- V3Co20B6 (Fm-3m): r2SCAN mean phonon frequency ⟨ω⟩ for V atoms 198 cm-1, mean phonon frequency ⟨ω⟩ for Co atoms 231 cm-1, mean phonon frequency ⟨ω⟩ for B atoms 523 cm-1